{"formula": "cubic diamond (C)", "case": "Ru interstitial migration, path: the lowest for long-range travel, charge 0", "xc": "HSE06 hybrid DFT", "remark": "a change of spin could lower the barrier; a rival form or path lies close; the same calculation in r2SCAN missed its lab check", "ΔP_min, lowest principal value of the transition-state elastic dipole tensor less the orientational average of the ground-state one (P > 0 for expansion) [eV]": -27.3, "middle principal value of the elastic dipole difference between the transition state and the orientational average of the ground state, positive for expansion [eV]": 8.7, "ΔP_max, largest principal elastic dipole of the transition state after subtracting the orientation-averaged ground-state dipole (positive for dilatation of the crystal) [eV]": 25.3}
{"formula": "amorphous indium gallium oxide with an atomic In:Ga ratio of 1:5", "case": "Ga atom (bonded to 4 O; 3.90 Å from the defect) at interstitial H (charge -1; as a hydroxyl; nearest metals Ga at 2.4 Å, In at 2.6 Å, Ga at 2.6 Å, Ga at 2.9 Å and In at 3.2 Å)", "xc": "r2SCAN meta-GGA", "remark": "such values missed their lab check; a learned potential made the glass; metals trap two of the electrons, and in HSE06 such forms are almost never as stable as charge +1; includes a lasting rearrangement of the glass", "quadrupole interaction constant C_Q of the ⁷¹Ga nucleus [MHz]": -15.1, "quadrupole asymmetry parameter η": 0.64}
{"formula": "V_O + F near the interface of a-HfO2 on a-SiO2 (model 2)", "case": "in the amorphous HfO2, 1.0 Å away from interface 1", "xc": "HSE06 hybrid DFT", "remark": "one site in one model; shallow levels aren't counted", "charge state stable throughout the band gap of amorphous HfO2 [e]": 1}
{"formula": "amorphous In-Ga-Zn-O (In:Ga:Zn = 3:1:2)", "case": "Zn atom (neighbours O at 2.01, 2.08, 2.11, 2.13, 2.18 and 2.43 Å; nearest metal Ga at 2.77 Å; 3.75 Å from the defect) at an O vacancy (charge +2; the missing O was bonded to 3 In; nearest metals In at 2.5 Å, In at 2.6 Å, In at 3.0 Å, Zn at 3.2 Å and Zn at 3.4 Å)", "xc": "HSE06 on r2SCAN geometries", "remark": "such values missed their lab check; a learned potential made the glass", "C_Q (e²qQ/h) of ⁶⁷Zn [MHz]": 14.6, "quadrupole asymmetry parameter η": 0.65}
{"formula": "gas-phase reaction Cu(Me-amd) + NH2 → Cu(CH3NC(CH3)NCH2) + NH3", "case": "Me-amd: N,N'-dimethylacetamidinate", "xc": "r2SCAN-D4//ωB97X-D3(BJ)", "remark": "the same calculation in ωB97M-V missed its lab check on transition metals' reaction enthalpies", "ΔrH(298 K) [kJ mol⁻¹]": -140.9}
{"formula": "gas-phase dissociation SiI(NMe2)2 → Si(NMe2)2 + I", "xc": "CCSD(T)//ωB97X-D3(BJ)", "remark": "not checked against measurements", "BDE at 0 K [eV]": 1.39}
{"formula": "Rh in place of one Mo atom 0.7 Å below the stepped Mo(321) surface", "xc": "rev-vdW-DF2", "remark": "this method missed its lab check on pure metals", "substitution energy E_sub (Rh on the Mo site, elemental solid reference states) [eV]": -0.28, "seg. energy (ref. like site at depth 4.0 Å, negative favors this site) [eV]": -0.74}
{"formula": "AlSb (space group F-43m) doped with 5.4×10²⁰ cm⁻³ Si occupying 3.12% of the Sb sublattice", "case": "periodically repeated neutral impurity, at the pure host's r2SCAN+rVV10 lattice constants, SOC not included", "xc": "TASK on r2SCAN geometries", "remark": "not checked against measurements", "number of free holes contributed by each dopant atom": 1}